Calculated properties

the reaction WCl6(g) + 3 HCOOH(g) → W(s) + 3 CO2(g) + 6 HCl(g) was studied in optB88-vdW//rev-vdW-DF2 (remark: this method missed its lab check, putting depositions too far uphill), where its reaction energy without zero-point or thermal corrections equals 1.58 eV, its reaction free energy at 200 °C with each gas at 1 bar equals -2.13 eV, its reaction free energy at 300 °C with each gas at 1 bar equals -2.79 eV and its reaction free energy at 400 °C with each gas at 1 bar equals -3.44 eV.

An O atom (bonded to 1 In, 1 Ga and 2 Zn; 3.84 Å from the defect) at interstitial H (charge -1; as H on metal; nearest metals Zn at 1.8 Å, In at 2.0 Å, Zn at 2.6 Å, Ga at 2.8 Å and Ga at 2.9 Å) in amorphous In-Ga-Zn-O (In:Ga:Zn = 1:3:2) was studied in HSE06 on r²SCAN geometries (remark: such values missed their lab check; a learned potential made the glass; usually not the lowest form at this charge), where its NQCC C_Q for ¹⁷O equals 3.68 MHz.

The (Ge_{Si} + Ge_{Si}) complex in β-trisilicon tetranitride (total magnetic moment 1 μB for q = -1 and 0 μB for q = -2, metastable configuration at q = -1) was studied in HISS (remark: it has rearranged away from the named sites; one charge is never the lowest (negative U); such values missed their lab check), where its E_em^vert (e⁻ capture, initial q = -1) equals 1.12 eV, its vertical excitation energy from the defect level to the CBM, initial charge state -2 equals 4.09 eV, its vertical emission energy for radiative capture of a hole by the defect in charge state -2 equals 2.53 eV and its vertical photoionization energy for hole emission from charge state -1 equals 5.51 eV.

The point defect Cr_{Ga} in GaN (gallium mononitride) (charge -1, spin 2, about C3v symmetry, nucleus: N with 4 Ga at 1.93 to 1.96 Å, 4.95 Å from the atom with the most spin, mean of 6 alike) was studied in r²SCAN on HSE06 geometries (remark: in a test radical the isotropic part was over 25% off the all-electron value), where its a_iso(¹⁴N) equals 1.58 MHz and its nitrogen-14 anisotropic hyperfine parameter (A∥ − a)/2 equals 0.09 MHz.